- BiTaO4 in I41/a: r2SCAN electron mass (in the ab plane) 0.89 m_e, electron mass (along c) 18 m_e
- GeMgO12S3 in R3c, No. 161: r2SCAN electron mass (in the ab plane) 0.52 m_e, electron mass (along c) 0.38 m_e